Simulation summary

| compound | space group | system | theory | mean distance to the closest neighbouring atom [angstrom] | slab thickness between the outermost nuclei [angstrom] | separation of the closest pair of atoms [angstrom] |
|---|---|---|---|---|---|---|
| LaAg2Al2 intermetallic | P4/nmm | (100) surface, 11.0 Å film | r²SCAN | 2.744 | 8.941 | 2.531 |